We ran LDA on strontium lanthanum gallate (SrLaGaO4) [I4mm] (uniaxially strained by +1% along [110]) and found that its hole mass (harmonic mean over directions) is 2.186 m_e.
We ran MACE-MPA-0 (machine-learned potential) on HfZrSiGe [Pmma] (in the unit cell of HfTiSiGe) and found that its shear modulus (Hill average) is 52.81 GPa, its Young's modulus (Hill average) is 144.9 GPa, its Poisson's ratio (Hill average) is 0.371, its longitudinal speed of sound in a polycrystal is 5.323 km/s, its transverse speed of sound in a polycrystal is 2.407 km/s and its elastic Debye temperature is 315.1 K.
When hcp Cu [P63/mmc] is calculated with LDA, the density of states within about 0.2 eV of the Fermi level is 0.316 states/eV per atom.
When TiCrCSi [R3m] (uniaxially strained by -4.5% along [0001]) is calculated with r2SCAN, the volume is 11.7 Å³ per atom.
We ran GFN1-xTB (tight binding) on Ga5P2As2Sb [R3m] (-0.8% biaxial strain in the (10-10) plane) and found that its volume is 24.1 Å³ per atom.
When GeSnS3Se [P3m1] (in the unit cell of TiSnS3Se) is calculated with PBE+D3(BJ) (remark: doubtful: the gap is so narrow that the bands may be inverted), the mean electron mass is 0.38 electron masses.
We ran PBEsol on NaLiNb2O6 [R3] and found that its mean electron mass is 1.20 electron masses.
When sodium disulfide (NaS) [P63/mmc] is calculated with revPBE (remark: doubtful: it includes the strain energy of another functional's geometry), the energy relative to the P-62m structure is 573.0 meV/atom.